First-principles data

Crystal, Symmetry, Theory, Volume [Å³ per atom]
AsHfPd, "Pnma, #62", r2SCAN, 16.8
HfRb2Te3, "Cmc2_1, #36", PBE, 43.9